Calculated properties

1. ZnIn2Se4, sheet: r2SCAN meta-GGA (remark: doubtful: the smearing may have much effect on the result) mean 2D Young's modulus 84.43 N/m